Calculated properties

[DFT (r2SCAN)] Ga1 In1 Mg1 Sn1 (space group F-43m): Bader partial charge averaged over Mg sites = 1.42 e, Bader partial charge averaged over In sites = -0.44 e, Bader partial charge averaged over Ga sites = -0.12 e, Bader partial charge averaged over Sn sites = -0.85 e